Q: What does DD-r2SCAN give for Hf replacing Si complexed with Hf replacing Si in α-quartz silica (ground-state configuration in each charge state) (remark: not checked against measurements)?
A: The relaxation volume (charge state -1, electron reservoir at the VBM) is 49.8 Å3 and the defect relaxation volume in charge state -1 at EF = E_CBM is 29.1 Å3.

Task: estimate the r2SCAN result for lateral Au diffusion within the coincidence-lattice interface of Rh(111) on Ti-terminated TiN(111) (16:13 heterointerface supercell, azimuthal angle 13.9°, misfit strain of -0.4% and -0.4% accommodated in TiN) (remark: this method missed its lab check; an idealized interface; metastable, as the host can rebuild around the defect).
Answer: migration energy of the substitutional gold–rhodium vacancy complex along [-101] 1.82 eV and migration energy of the substitutional gold–rhodium vacancy complex along [1-21] 1.82 eV

Q: What does r2SCAN with half a core hole give for an O atom (neighbours Ga at 1.89 Å (which has 5 O), Ga at 2.00 Å (5 O), In at 2.18 Å (7 O), In at 2.29 Å (6 O)) in amorphous In-Ga oxide (In:Ga = 1:1) (defect-free, quenched sample 8, 1 eV broadening, energy scale calibrated to ZnO's measured peak) (remark: such values missed their lab check; a learned potential made the glass)?
A: The photon energy at which the O K-edge absorption cross section first reaches 0.25 Mb is 532.29 eV, the centre of gravity of the oxygen K-edge X-ray absorption spectrum over 528–548 eV is 539.37 eV, the position of the 1st of 2 absorption peaks at the O K edge is 534.5 eV and the O K-edge NEXAFS peak energy (2nd peak out of 2) is 540.8 eV.

Task: estimate the rev-vdW-DF2//r2SCAN+rVV10 result for the reaction 1/2 H2(g) → H(surface) on originally pristine wurtzite-type ZnO(10-10) surface carrying 4.5 H adatoms per nm² (1.34 nm² supercell) (remark: not checked against measurements).
Answer: cumulative average reaction energy up to this coverage, starting from zero -0.30 eV and avg. reaction energy, initial coverage 1.5 nm⁻², final coverage as stated -0.32 eV

Task: estimate the BEEF-vdW on rev-vdW-DF2 geometries result for an ordered monolayer of the carboxylic acid C13H10O2 (R-COOH → RCOO* + ½ H2, R = biphenyl-4-yl) on bare NiAl(110) (4.33 molecules per nm², 2 per cell) (remark: not checked against measurements).
Answer: ΔE_rxn per molecule (vs uncoated surface + gas, negative if favourable) -1.97 eV and work function of the bare surface 4.89 eV

Task: estimate the RPBE on r2SCAN geometries result for a recoiling F atom in AlF3 (α-AlF3 structure, bonded to 2 Al, 176-atom cell at 0 K, kicked along [-0.58 -0.37 0.94 1], 82° from pointing at a bonded neighbour, on a line that passes 0.9 Å from the F atom 2.8 Å ahead, one trajectory after a recoil of 18.8 eV) (remark: not checked against measurements).
Answer: highest potential energy of any trajectory frame, referenced to the ideal crystal 12.65 eV

Task: estimate the HSE06 ΔSCF result for an O atom (bonded to 2 Al at 1.82 to 1.86 Å and 1 Ga at 2.06 Å; 2.8 Å from the defect's centre; 0.8 Å into the amorphous Al2O3 from the interface at the Ga face (0001) of Al0.25Ga0.75N) at an N vacancy with added F (charge 0; 0.6 Å into the Al0.25Ga0.75N from the interface at the Ga face (0001) of Al0.25Ga0.75N) in a stack of Al0.25Ga0.75N(0001)–Al2O3 interface structure (remark: atoms' shifts narrowly missed their lab check; one small model of the interface; the glass has partly ordered).
Answer: O 1s CLS vs. mean BE inside defect-free a-Al2O3 -0.21 eV

Task: estimate the r2SCAN on r2SCAN+rVV10 geometries result for a surface In atom (bonded to 4 O, and to F of the adsorbate; 1.0 Å below the adsorbate-free surface's top heavy atom) beside reacted F2 (split into 2 × F (on In)) on bare bixbyite In2O3(111) (coverage 0.56 per nm²) (remark: other products may be lower).
Answer: ground-state QTAIM charge of In 1.92 e and Bader charge on In in the core-hole state, including the charge of the hole 2.32 e